r2SCAN gives a (10-10) slab of AgKBr2 in P-3m1 (14.7 Å film) an ionization potential (IP) of 5.67 eV.
PBE predicts that a neutral H interstitial in InGa2AlO6 in R3 (40-atom cell) has a maximum host-atom displacement of 0.253 Å.